Crystal	Symmetry	System	Theory	Remark	Total nickel spin population [electrons]	Total oxygen spin population [electrons]	Total tin spin population [electrons]
rutile SnO2	#136	tin-site nickel (NiSn), charge -1, spin 3/2, about D2h symmetry	r2SCAN on HSE06 geometries	the ground state is unsure	2.07	0.92	0.01